Calculated properties

HZO (space group Pc), Ta_{Hf}, polar orthorhombic phase, Hf and Zr in alternate (001) planes, charge -1, spin 1, about C1 symmetry, nucleus: Hf with 7 O at 2.05 to 2.22 Å, 3.48 Å from the atom with the most spin by r²SCAN on HSE06 geometries → Voronoi spin population of the atom 0.012 electrons
initially bare Ru(10-10), after adsorbing 1.1 Br per nm², reaction 1/2 Br2(g) → Br(surface), 0.92 nm² cell by RPBE//r²SCAN+rVV10 (remark: r2SCAN+rVV10 missed its lab check; r2SCAN+rVV10's magnetism here may be an artefact) → mean energy change of the reaction on going from zero to this coverage -2.06 eV